DFT results

At the r²SCAN+D4 level, triclinic NbS₃ shows a magnetic moment of 0.00 μB per atom.